Calculated properties

hydroxylated m-HfO2(-111) with terminal and bridging OH coverages of 2.3 and 2.3 nm⁻², Hf atom (in H2HfO2; bonded to 2 O, and to 2 O of the surface) of the adsorbed product of the step O-H* + O-Hf(OH)3* → (O)2Hf(OH)2* + H2O (earlier: HfCl4 binds at O-H and loses Cl as HCl, then H2O replaces the grafted group's Cl with OH, releasing HCl (three times)), 0.76 nm⁻² coverage by HSE06 ΔSCF on r2SCAN+rVV10 geometries (remark: its lab check passed, but had no case like this; its calibration, in a metal, may not carry over; the product may have lower forms; less sure for a transition metal in a compound) => core-level Hf 4f7/2 binding energy (from the vacuum level of the adsorbate-free surface, calibrated to one measured line) 21.63 eV